Calculations on F substituting for O paired with C substituting for O in monoclinic HfO2 (space group P2_1/c) (charge +2, spin 1/2, on the O site with 3 Hf at a mean 2.08 Å and the O site with 3 Hf at a mean 2.08 Å, about C1 symmetry, nucleus: Hf with 5 O at 2.09 to 2.16 Å, 1 C at 2.20 Å and 1 F at 2.25 Å, 2.2 Å from the atom with the most spin) with HSE06 (remark: the isotropic part lacks core polarization) yield a hafnium-177 hyperfine interaction tensor eigenvalue closest to zero of -1.63 MHz, a ¹⁷⁷Hf HFC principal value Aii (second largest in magnitude) of -2.73 MHz and a hafnium-177 hyperfine interaction tensor eigenvalue farthest from zero of 10.3 MHz.